{"compound": "clean (0001) surface of cobalt", "system": "surface Co atom (bonded to 9 Co, and to Cl and Ta of the adsorbate; 0.1 Å above the adsorbate-free surface's top heavy atom; one of 2 alike) beside intact adsorbed TaCl5, areal coverage of 1.19 per square nanometer", "method": "PBEsol ΔSCF on r²SCAN+rVV10 geometries", "remark": "its lab check passed, but had no case like this; about the mean of a spin-split line", "core-level Co 2p3/2 binding-energy shift (relative to the substrate's own line) [eV]": -0.13}
{"compound": "the reaction Ti(CH3CH(CH3)O)2* → Ti(CH3CH(CH3)O)* + CH3CH(CH3)O* on Si/Ti-terminated C54-TiSi2(131) (axes a < b < c)", "method": "optB88-vdW//rev-vdW-DF2", "remark": "the same calculation in rev-vdW-DF2 missed its lab check", "activation barrier from the adsorbed reactant [eV]": 1.58}
{"compound": "isolated Co atom on Ir(111) precovered with 1/4 monolayer of C", "method": "r²SCAN+rVV10", "remark": "the added element's arrangement is assumed", "distance to the nearest C atom (at its lowest site) [Å]": 1.82, "height above the clean surface's outermost atom (at its lowest site) [Å]": 0.96, "Bader charge (at its lowest site) [e]": 0.72, "magnitude of its Hirshfeld spin moment (at its lowest site) [μB]": 1.60}
{"compound": "gas-phase dissociative electron attachment e⁻ + CuCl(NMe3) → CuCl⁻ + NMe3", "method": "CCSD(T)//ωB97X-D3(BJ)", "remark": "not checked against measurements", "thermochemical threshold energy at 0 K [eV]": 0.87}
{"compound": "a-GaZnO (Ga:Zn = 2:1)", "system": "Zn atom (bonded to 5 O; to 6 O without the defect; 3.00 Å from the defect) at interstitial H (charge -1; as H on metal; nearest metals Ga at 1.7 Å, Zn at 1.8 Å, Ga at 2.2 Å, Zn at 3.0 Å and Ga at 3.1 Å)", "method": "LAK on r²SCAN geometries", "remark": "such values missed their lab check; a learned potential made the glass; usually not the lowest form at this charge", "quadrupole coupling C_Q of ⁶⁷Zn [MHz]": 20.0}
{"compound": "Si at the C site near the interface of nitrided SiO₂ over 4H-SiC(112̄0)", "system": "site coordinated to 4 Si in the 4H-SiC layer, at a distance of 5.3 Å from interface 2", "method": "TASK", "remark": "one site in one model; one charge is only metastable; the same calculation in HSE06 missed its lab check", "transition level above valence band of 4H-SiC (+2/+1) [eV]": -0.46}
{"compound": "H-covered Ru(0001) (θ = 1 ML, fcc sites)", "system": "C atom (in a molecule with no bond to the surface; bonded to 3 C and Ru; one of 2 alike) of intact adsorbed Ru(EtCp)2, areal coverage of 0.99 per square nanometer", "method": "r²SCAN on r²SCAN+rVV10 geometries", "Bader charge of C (ground state) [e]": -0.08}
{"compound": "HfO₂ in the tetragonal P42/nmc structure with Ag replacing 6.25% of the cations, charge-balanced by vacancies on 4.69% of the O sites", "system": "unstressed, disorder represented by a single Hf₃₀Ag₂O₆₁ quasirandom cell", "method": "r²SCAN+rVV10", "remark": "the tetragonal cell is distorted, and is tetragonal only on average", "density [g/cm³]": 10.246, "effective polar phonon frequency [cm-1]": 259}
{"compound": "clean (110) surface of molybdenum", "system": "band of the C-H stretch of CH bonded to two C and N (2 modes per cell) at the reacting site after the step SiH3(NiPr2) → SiH3* + NiPr2*, supercell cross-section 1.1 nm²", "method": "rev-vdW-DF2", "remark": "such values missed their lab check in r2SCAN+rVV10; the product may have lower forms", "harmonic wavenumber (intensity-weighted mean) [cm-1]": 2595}
{"compound": "Ge4Se3S", "space_group": "P-1", "system": "interstitial Au, an ordered alloy", "method": "DD-RSH-CAM + a hydrogenic model with r²SCAN's band mass", "remark": "a lower state may be missing; spin-orbit coupling matters here, and is left out; less sure for a partly filled d or f shell; this method missed its lab check", "transition level above valence band (+1/0) [eV]": 1.40, "transition level below conduction band (+1/0) [eV]": 0.01}
{"compound": "the reaction Ru(acac)2(CO)2* → Ru(CH3C(O)CC(CH3)O)(acac)(CO)2* + H* on Al-terminated RuAl(100) precovered with 2.5 CH3 per nm²", "system": "1.61 nm² cell, acac: acetylacetonate", "method": "optB88-vdW//rev-vdW-DF2", "remark": "the same calculation in rev-vdW-DF2 missed its lab check on clean surfaces' barriers; the barrier may be far too high, as the path may not begin at the reactant's lowest pose; any barrier to entering the layer is left out", "energy of the transition state relative to the gas-phase reactant [eV]": -3.23}
{"compound": "amorphous 5:1:3 indium-gallium-zinc oxide", "system": "In atom (bonded to 6 O; 3.97 Å from the defect) at an O vacancy holding two H (charge +2; as one H on metal and a hydroxyl; the missing O was bonded to 2 In and 2 Zn; nearest metals In at 1.9 Å, Zn at 2.1 Å, Zn at 2.2 Å, In at 2.6 Å and Zn at 3.7 Å)", "method": "HSE06 on r²SCAN geometries", "remark": "such values missed their lab check, which had only other elements; a learned potential made the glass", "quadrupole coupling C_Q of ¹¹⁵In [MHz]": 187}
{"compound": "gaseous SnF(dmamp)", "system": "name: (1-dimethylamino-2-methyl-2-propoxo)fluorotin", "method": "G0W0@ωB97X-D3(BJ)//ωB97X-D3(BJ)", "remark": "not checked against measurements", "binding energy of occupied level 20 (counted from the highest, with levels of like energy grouped) [eV]": 23.0, "binding energy of occupied level 21 (counted from the highest, with levels of like energy grouped) [eV]": 23.8, "binding energy of occupied level 22 (counted from the highest, with levels of like energy grouped) [eV]": 24.5, "binding energy of occupied level 23 (counted from the highest, with levels of like energy grouped) [eV]": 29.0, "binding energy of occupied level 24 (counted from the highest, with levels of like energy grouped) [eV]": 29.9, "binding energy of occupied level 25 (counted from the highest, with levels of like energy grouped) [eV]": 33.5}
{"compound": "bare In₀.₅Ga₀.₅As(110) slab", "system": "etch step *AsH + HF(g) → F (on 1 Ga) + *AsH-H (HF splitting its H-F bond; once the site has reacted with 1 HF), supercell cross-section 1.46 nm²", "method": "HSE06-D3(BJ)//r²SCAN+rVV10", "remark": "its k-points omit Γ, so the gap may be too wide; the alloy is an ordered stand-in", "theoretical gap of the thin slab with its surface states (before the step) [eV]": 2.01, "highest occupied level of the slab (before the step, relative to vacuum) [eV]": -5.75, "lowest unoccupied level of the slab (before the step, relative to vacuum) [eV]": -3.74, "theoretical gap of the thin slab with its surface states (with the products adsorbed) [eV]": 2.01}
{"compound": "2H-WSe₂", "system": "point defect P_{Se}, spin state with total moment 1 μB for defect charge 0 and 0 μB for defect charge -1", "method": "HISS", "remark": "from an extrapolated curve; such barriers missed their lab check, and real ones can be far lower", "classical capture barrier from the configuration-coordinate curves (hole capture at charge -1) [eV]": 0.07, "Marcus capture barrier (hole capture at charge -1) [eV]": 0.03}
{"compound": "zinc blende GaP", "space_group": "#216", "system": "point defect Hᵢ, total magnetization (μB): 1 for q = 0, 0 for q = -1, metastable minimum for q = 0", "method": "DD-r²SCAN", "remark": "one charge is never the lowest (negative U); such values missed their lab check", "emission width at 0 K (electron capture at charge 0) [eV]": 0.14, "emission width at 0 K (hole capture at charge -1) [eV]": 0.15}
{"compound": "CCHCHCHCO(ads) → CHCHCHC(ads) + CO(ads) on Rh(100)", "method": "harmonic transition-state theory on optB88-vdW//rev-vdW-DF2", "remark": "the same calculation in rev-vdW-DF2 missed its lab check on barriers", "log10 of the forward rate constant in s⁻¹ (200 °C)": 9.7, "log10 of the forward rate constant in s⁻¹ (300 °C)": 10.4, "log10 of the forward rate constant in s⁻¹ (400 °C)": 10.9, "log10 of the backward rate constant in s⁻¹ (300 °C, per site at unit coverages)": 2.7}
{"compound": "reaction intermediate of RhF₆ + Zn(C₂H₅)₂ → Rh(C₂H₅)F₅ + Zn(C₂H₅)F (ligand exchange, gas phase)", "system": "quartet, whose only reacting bonds are the old Zn-C and the new Zn-F", "method": "r²SCAN-D4//ωB97X-D3(BJ)", "remark": "not checked against measurements", "enthalpy at 298 K relative to the separated reactants [kJ/mol]": -260.8}
{"compound": "gaseous MnMe(CO)", "system": "name: carbonyl(methyl)manganese", "method": "binary-encounter-Bethe (BEB) theory on G0W0 levels//ωB97X-D3(BJ)", "remark": "not checked against measurements; a structure keeps a stray imaginary mode", "electron-impact ionization rate coefficient (Maxwellian electrons, kT = 2 eV) [m³/s]": 5.3e-16, "electron-impact ionization rate coefficient (Maxwellian electrons, kT = 3 eV) [m³/s]": 3.1e-15, "electron-impact ionization rate coefficient (Maxwellian electrons, kT = 5 eV) [m³/s]": 1.7e-14, "electron-impact ionization rate coefficient (Maxwellian electrons, kT = 10 eV) [m³/s]": 7.7e-14}
{"compound": "a single O adatom on Pt(100)", "method": "r²SCAN+rVV10", "remark": "not checked against measurements", "adsorption energy from the free atom (negative if bound) [eV]": -4.268}
{"compound": "MoSi₂", "space_group": "#139", "system": "Rhᵢ diffusion", "method": "RPBE on r²SCAN geometries", "remark": "not checked against measurements; may not be converged with the cell's size", "solution energy at the highest saddle (against bulk Rh) [eV]": 6.43}
{"compound": "monoclinic HfO₂", "space_group": "#14", "system": "N_{O}-V_{O} associate, first O site 3-coordinate by Hf, mean 2.08 Å, second O site 3-coordinate by Hf, mean 2.08 Å, spin-only moments 0 μB (charge +3) and 1 μB (charge +2), charge +2 in a higher-lying local minimum", "method": "DFT (r2SCAN)", "remark": "one charge is never the lowest (negative U); such energies were too low in their lab check", "vertical emission energy if radiative (electron capture at charge +3) [eV]": 0.54, "vertical photoionization energy (electron release from charge +2) [eV]": 2.80}
{"compound": "HfO₂ in the tetragonal P42/nmc structure with Na replacing 6.25% of the cations, charge-balanced by vacancies on 4.69% of the O sites", "system": "unstressed, disorder represented by a single Hf₃₀Na₂O₆₁ quasirandom cell", "method": "r²SCAN+rVV10", "remark": "not checked against measurements; the tetragonal cell is distorted, and is tetragonal only on average", "mean optical permittivity": 4.56}
{"compound": "amorphous In-Zn oxide (In:Zn = 1:2)", "system": "Zn atom (bonded to 4 O; 3.28 Å from the defect) at interstitial H (charge -1; as a hydroxyl; nearest metals Zn at 2.2 Å, Zn at 2.4 Å, Zn at 2.5 Å, In at 2.7 Å and In at 2.7 Å)", "method": "DFT (r2SCAN)", "remark": "not checked against measurements; a learned potential made the glass; metals trap two of the electrons, and in HSE06 such forms are almost never as stable as charge +1; includes a lasting rearrangement of the glass; without the cell's charged background, about 0.2 eV higher per unit of positive charge; with the core hole its sign may differ", "initial-state Zn 1s binding-energy shift (relative to its element's mean in the defect-free film) [eV]": -0.06, "initial-state Zn 1s binding-energy shift (relative to the same atom without the defect) [eV]": -0.10}
{"compound": "(Mg, Si)-codoped w-GaN with Mg on 8.33% and Si on 8.33% of cation sites", "system": "(0001) film under -2% biaxial strain, one quasirandom Ga₄₀Mg₄Si₄N₄₈ supercell, lowest of the unconstrained polarization-reversal paths found, 48 f.u. reversed", "method": "HSE06 on r²SCAN+rVV10 geometries", "remark": "not checked against measurements", "switching barrier [meV per formula unit]": 104.9}
{"compound": "surface step MoF₅* + SiCl₃* → MoF₄* + SiCl₃F* on the silicon-terminated (110) face of Mo₅Si₃", "method": "harmonic transition-state theory on optB88-vdW//rev-vdW-DF2", "remark": "the same calculation in rev-vdW-DF2 missed its lab check on barriers; a much lower path may exist; further bonds break past the saddle", "log10 of the forward rate constant in s⁻¹ (200 °C, per site at unit coverages)": -3.3, "log10 of the forward rate constant in s⁻¹ (300 °C, per site at unit coverages)": -0.4, "log10 of the forward rate constant in s⁻¹ (400 °C, per site at unit coverages)": 1.6, "log10 of the backward rate constant in s⁻¹ (300 °C, per site at unit coverages)": 2.4}
{"compound": "dissociation of [ScCl₂(H₂O)₅]⁺ into [ScCl₂(OH)(H₂O)₃], H₂O and H⁺ in water", "method": "DLPNO-CCSD(T)/CBS//B3LYP-D4 plus ωB97M-V/SMD solvation with no outer waters and a literature proton hydration energy", "remark": "the same calculation in ωB97M-V/SMD missed its lab check; the method's mean absolute error on like measurements is 4.4 log units", "pKa at 25 °C": 0.8}
{"compound": "(010) face of orthorhombic NiSi (Pnma, b shortest), initially bare, with oxygen adsorbed at an areal density of 3.5 atoms nm⁻²", "system": "reaction 1/2 O2(g) → O(surface), 1.13 nm^2 surface supercell", "method": "rev-vdW-DF2//r²SCAN+rVV10", "remark": "not checked against measurements; a rebuilt layer, which a real surface needn't reach; the starting surface has a lower form", "mean reaction energy (from zero up to this coverage) [eV]": -3.73, "mean reaction energy (from 0.9 per nm² up to this coverage) [eV]": -3.80}
{"compound": "Si(111), with one H on each top Si atom, then modified (added HF: 3.5 per nm²)", "system": "recoil ejection of H from the surface, kick along the outward normal to the H atom, which has 1 H-Si bond to the surface and is outermost, 1.15 nm² cell at 0 K", "method": "r²SCAN+rVV10 on r²SCAN geometries", "remark": "the same calculation in r2SCAN missed its lab check on differences between elements' cohesive energies", "frozen-atom removal energy (to take neutral H far away with every atom frozen) [eV]": 3.87}
{"compound": "gas-phase reaction SiF(CH₃)₃ + HF → SiF₂(CH₃)₂ + CH₄", "method": "transition-state theory with Eckart tunneling on ωB97M-V//ωB97X-D3(BJ)", "remark": "this method missed its lab check on rates", "log10 of the rate constant in cm³ molecule⁻¹ s⁻¹ (100 °C, high-pressure limit)": -30.3, "log10 of the rate constant in cm³ molecule⁻¹ s⁻¹ (200 °C, high-pressure limit)": -26.7, "log10 of the rate constant in cm³ molecule⁻¹ s⁻¹ (300 °C, high-pressure limit)": -24.4, "log10 of the rate constant in cm³ molecule⁻¹ s⁻¹ (400 °C, high-pressure limit)": -22.7}
{"compound": "ScAl", "space_group": "#221", "system": "point defect Re_{Al}", "method": "optB86b-vdW on r²SCAN geometries", "remark": "not checked against measurements", "solution energy (against bulk Re and bulk Al) [eV]": -0.11}
{"compound": "amorphous Al3O3N", "system": "reaction Al-O + NH3 → Al-NH2 + H-O of one molecule with one Al-O bond, at one 1.77 Å bond picked as typical, with the attacked Al bonded to 3 O and 1 N, and the leaving O to 3 Al at angles of 112° and 114° to the bond", "method": "PBE0-D3(BJ) on r²SCAN+rVV10 geometries", "remark": "a learned potential made the glass", "theoretical gap of the cell at Γ (before the molecule comes) [eV]": 5.61, "theoretical gap of the cell at Γ (with the molecule beside it, before it reacts) [eV]": 5.69}